Computed values

Ge(110) surface with its remaining dangling bonds terminated by H, reaction Cl* + H* → HCl(g) (recombinative desorption) at two top atoms that face each other across a trough (Ge-Cl and Sn-H), slab model with a 1.36 nm² lateral cell by r²SCAN+rVV10 (remark: not checked against measurements) → energy change of reaction, final state = separated products 2.06 eV
B2H6 on chlorinated r-TiO2(110) with terminal and bridging Cl densities of 2.6 and 2.6 nm⁻², coverage 0.87 per nm², reacted: split into B2H5 (on O) and H (on O), 1 B-H bond opened by rev-vdW-DF2//r²SCAN+rVV10 (remark: not checked against measurements; depends on the slab's thickness; other products may be lower) → reactive adsorption energy from the gas (negative if exothermic) -1.31 eV